Task: estimate the DD-PBE0 on HSE06 geometries result for the Cr_{Ge} defect in diamond-cubic germanium (at the measured lattice, charge 0, spin 1, about Td symmetry, nucleus: Ge with 4 Ge at 2.45 Å, 7.97 Å from the atom with the most spin, mean of 12 alike) (remark: may be spin-contaminated; the isotropic part lacks core polarization).
Answer: isotropic hyperfine coupling A_iso of the ⁷³Ge nucleus 0.76 MHz and ⁷³Ge anisotropic hf coupling A_aniso (A∥ = A_iso + 2A_aniso) 0.20 MHz

Q: What does r2SCAN-D4/SMD//B3LYP-D4 with 12 explicit outer waters give for the aqueous half-reaction [Cu(C₂H₃O₃)(H₂O)₄]⁺ + e⁻ → [Cu(C₂H₃O₃)(H₂O)] + 3 H₂O (ligand, in any protonation state: glycolate) (remark: the method's mean absolute error on like measurements is 0.30 V)?
A: The standard reduction potential vs. SHE is -0.14 V.

Q: What does HSE06 ΔSCF on r2SCAN geometries give for a Ta_{Hf}-F_{O} pair in ordered Hf₀.₅Zr₀.₅O₂ (#7) (polar orthorhombic phase, Hf and Zr in alternate (001) planes, charge -2, on the O site with 2 Hf at 2.13 to 2.25 Å and 2 Zr at 2.13 to 2.26 Å, atom: Ta with 6 O at 2.02 to 2.60 Å and 1 Zr at 2.93 Å, part of the defect) (remark: such values missed their lab check, which had only other elements; the frozen core may make Ta's shifts 10 to 20% too large)?
A: The Ta 4f core-level binding energy shift relative to substitutional Ta on the Hf site in charge state +1 is -3.99 eV.

Q: What does PW6B95-D3(BJ) on a saddle from the learned potential OrbMol-v2 give for the gas-phase proton-transfer reaction MoHF₅ + H₂ → MoH₂F₄ + HF (remark: not checked against measurements; DFT didn't confirm this saddle)?
A: The relative electronic energy ΔE of the singlet TS (separated reactants as zero) is 93.5 kJ mol⁻¹.

Q: What does HSE06 ΔSCF on r2SCAN+rVV10 geometries give for a C atom (in CH3; bonded to 3 H, and to Ga of the surface) of reacted GaMe3 (split into C2H6Ga (on O) and CH3 (on Ga)) on clean β-Ga₂O₃(010) surface (adsorbed at a surface density of 0.73 × 10¹⁴ per cm²) (remark: its lab check passed, but had no case like this; the surface is metastable, as it has a lower form; other products may be lower)?
A: The C 1s core-level binding energy (CLBE, from the surface's pre-adsorption vacuum level, aligned to one measured peak) is 289.16 eV.

Task: estimate the ωB97M-V/SMD//B3LYP-D4 result for the second transition state for Si-N bond cleavage in the silicon nitride cluster model SiF₃-NHSiH₃ by H₃PO₄ in water (1 further explicit water, etchant at 1 mol/L, associative path; at this point: H transfer).
Answer: Wiberg bond order (WBO) of the silicon–nitrogen bond to the leaving group 0.65, intrinsic atomic orbital partial charge on the central silicon atom 1.99 e and IAO charge on the leaving N -1.10 e

Task: estimate the DD-PBE0 on HSE06 geometries result for an Y_{Hf}-Nb_{Hf} pair in monoclinic hafnium(IV) oxide (#14) (charge +1, spin 1/2, about C1 symmetry, nucleus: Y with 7 O at 2.16 to 2.37 Å, part of the defect, 2.37 Å from the atom with the most spin).
Answer: local spin population from Voronoi analysis -0.004 electrons

Q: What does HISS give for the Oᵢ defect in wurtzite aluminium nitride (#186) (total magnetic moment 0 μB for q = 0 and 1 μB for q = -1) (remark: one charge is never the lowest (negative U); such values missed their lab check)?
A: The E(q = 0, Req of q = -1) − E(q = 0, Req of q = 0) is 3.17 eV.

Q: What does DLPNO-CCSD(T)/CBS//B3LYP-D4 plus ωB97M-V/SMD solvation with no outer waters give for the aqueous equilibrium [TiO(H2O)5]²⁺ + C3H6O3 ⇌ [Ti(C3H5O3)(OH)(H2O)3]²⁺ + 2 H2O (ligand, in any protonation state: L-lactate) (remark: not checked against measurements, and ωB97M-V/SMD's mean absolute error on binding constants is 9.3 log units)?
A: The log K at 25 °C is -7.8.

Q: What does DD-PBE0 on HSE06 geometries give for N on O's site next to Zr on Al's site in α-Al2O3 (R-3c) (charge -1, spin 1/2, about C1 symmetry, nucleus: O with 3 Al at 1.80 to 1.95 Å and 1 Zr at 2.09 Å, 2.09 Å from the atom with the most spin)?
A: The isotropic hyperfine parameter a for ¹⁷O is -1.24 MHz, the ¹⁷O dipolar hyperfine coupling T (A∥ = a_iso + 2T) is -6.43 MHz, the oxygen-17 quadrupole coupling constant (QCC) is 2.29 MHz and the local spin population from Voronoi analysis is 0.070 electrons.

Task: estimate the rev-vdW-DF2 with HSE06 band edges result for the Er_{Si} defect in zircon (ZrSiO₄) (chemical potentials referenced to the elemental phases) (remark: not converged with the cell's size; the guest's 4f shell is frozen; not checked against measurements).
Answer: formation energy with the Fermi level at midgap 2.94 eV and preferred defect charge q with the electron chemical potential at mid-gap -1 e

Q: What does optB88-vdW//rev-vdW-DF2 give for the reaction Rh(CH2CHCH2)(CO)2* + O* → Rh(CH2CHCH)(CO)2* + OH* on Rh(111) precovered with 7.9 O per nm² (1.01 nm² cell) (remark: the same calculation in rev-vdW-DF2 missed its lab check on clean surfaces' barriers; the layer rearranges into a higher form than its reference, and a lower one may exist; the search may have missed a lower arrangement of the layer)?
A: The energy barrier measured from the isolated adsorbed reactants is 1.67 eV and the TS energy shift, covered minus clean surface, gas-referenced is 2.41 eV.

Q: What does HSE06-D3//r2SCAN+rVV10 give for MoCl₅ adsorbed on GaN(0001) with NH₂ on 3/4 of the top Ga atoms and NH₃ on the remaining 1/4 (coverage 0.95 × 10¹⁴ cm⁻², molecular state) (remark: not checked against measurements; the gap nearly closes, so it's sensitive to the cell and method; the slab has an unscreened polarization field)?
A: The energy of adsorption, negative when adsorption is favorable is -0.66 eV.

Q: What does transition-state theory with Eckart tunneling on ωB97M-V//ωB97X-D3(BJ) give for the gas-phase protolysis AlH(CH3)F + HF → AlHF2 + CH4 (remark: this method missed its lab check on rates; overstated, as the saddle lies below the reactants)?
A: The decadic logarithm of the fraction of reactive collisions in the infinite-pressure limit at 100 °C is -1.2, the decadic logarithm of the fraction of reactive collisions in the infinite-pressure limit at 200 °C is -1.7, the decadic logarithm of the fraction of reactive collisions in the infinite-pressure limit at 300 °C is -2.1 and the decadic logarithm of the fraction of reactive collisions in the infinite-pressure limit at 400 °C is -2.3.

Task: estimate the r2SCAN+rVV10//rev-vdW-DF2 result for RuO₄* dissociation to RuO₃* + O* on Si/Ru(101̄5) with 5.9 Si atoms/nm² (periodic surface cell of 1.35 square nanometres) (remark: the same calculation in rev-vdW-DF2 missed its lab check on clean surfaces' barriers; the barrier may be far too high, as the top wasn't joined to the reactant; no saddle, as the path falls straight to the products).
Answer: proposed-path barrier height above the adsorbed initial state 0.15 eV and barrier along the proposed path, relative to the gas-phase reactant -7.41 eV

Task: estimate the GGA-PBEsol result for Ti substituting for Co at the coincidence interface of Si-terminated CoSi2(111) with Ru(0001) (one solute atom per 0.86 nm², matched at 7:13 surface cells, rotated by 5.2°, Ru strained by 2% and 2%) (remark: not checked against measurements; an idealized interface, with no sites tried inside the Ru).
Answer: segregation energy from its most stable form, off the lattice sites beside an empty Co site, in bulk CoSi2 (negative if bound) (most stable site) -0.99 eV